DFT results

Sb substituted at the Ni position in non-crystalline Ni60Nb40, averaged over the different sites | RPBE on r²SCAN geometries (remark: not checked against measurements; a learned potential made the glass; only 2 sites gave a value; sites were chosen for an easy hop of the host's atom) | dopant–vacancy pair binding energy, adjacent Ni vacancy, positive if attractive: 0.43 eV | migration energy for exchange with a neighbouring Ni vacancy: 0.07 eV
Sb substituted at the Ni position in non-crystalline Ni50Ta50, averaged over the different sites | PBEsol on r²SCAN geometries (remark: not checked against measurements; a learned potential made the glass; only 2 sites gave a value; sites were chosen for an easy hop of the host's atom) | dopant–vacancy pair binding energy, adjacent Ni vacancy, positive if attractive: 0.45 eV
Zn substituted at the Ni position in non-crystalline Ni55W45, averaged over the different sites | r2SCAN (remark: not checked against measurements; a learned potential made the glass; only 1 site gave a value; sites were chosen for an easy hop of the host's atom) | dopant–vacancy pair binding energy, adjacent Ni vacancy, positive if attractive: -0.32 eV
Pd on Ni's site in amorphous Ni50Ta50, mean over sites | PBEsol on r²SCAN geometries (remark: not checked against measurements; a learned potential made the glass; only 2 sites gave a value; sites were chosen for an easy hop of the host's atom) | dopant–vacancy pair binding energy, adjacent Ni vacancy, positive if attractive: 0.18 eV | migration energy for exchange with a neighbouring Ni vacancy: 1.51 eV